amorphous Ga-Zn mixed oxide with a molar Ga-to-Zn ratio of 2:1, Ga atom (bonded to 4 O; 3.50 Å from the defect) at interstitial H (charge +1; as a hydroxyl; nearest metals Zn at 2.4 Å, Ga at 2.4 Å, Ga at 2.6 Å, Zn at 2.6 Å and Ga at 2.8 Å)
functional: r2SCAN
remark: not checked against measurements; a learned potential made the glass; includes a lasting rearrangement of the glass; without the cell's charged background, about 0.2 eV higher per unit of positive charge; with the core hole its sign may differ
initial-state Ga 1s core-level binding energy shift relative to the Ga average in the defect-free film: -0.12 eV
Ga 1s BE shift (initial state only, same atom, defective minus pristine): 0.02 eV